Formula & Space group & System & Method & Remark & Result \\
\hline
4H-SiC & P6_3mc & ruthenium substituting for silicon (Ru_Si), 4H polytype, charge +1, spin 1/2, on the hexagonal site of Si, about C1 symmetry, nucleus: Si with 4 C at 1.88 to 1.91 Å, 3.1 Å from the atom with the most spin & PBEsol on HSE06 geometries & sensitive to the k-mesh & Voronoi atomic spin population ρ 0.018 electrons \\
monoclinic HfO2 & - & titanium–nitrogen complex (Ti_Hf–N_i), charge +2, spin 1/2, about C1 symmetry, nucleus: Hf with 7 O at 2.03 to 2.29 Å and 1 N at 2.93 Å, 2.93 Å from the atom with the most spin & DD-PBE0 on HSE06 geometries & - & Voronoi atomic spin population ρ 0.006 electrons \\
monoclinic ZrO2 & P21/c & F on O's site next to N on O's site, charge -1, spin 1/2, on the O site with 4 Zr at a mean 2.21 Å and the O site with 3 Zr at a mean 2.09 Å, about C1 symmetry, nucleus: Zr with 7 O at 2.05 to 2.30 Å, 3.3 Å from the atom with the most spin & HSE06 & - & Voronoi atomic spin population ρ 0.064 electrons; atomic s spin population ρs (PAW sphere) 0.005 electrons; atomic d spin population ρd (PAW sphere) 0.044 electrons \\
diamond cubic Si & Fd-3m & Pt on Si's site next to Sb on Si's site, charge 0, spin 1/2, about Cs symmetry, nucleus: Si with 4 Si at 2.35 to 2.36 Å, 5.91 Å from the atom with the most spin, mean of 2 alike & DD-PBE0 on HSE06 geometries & - & Voronoi atomic spin population ρ 0.029 electrons \\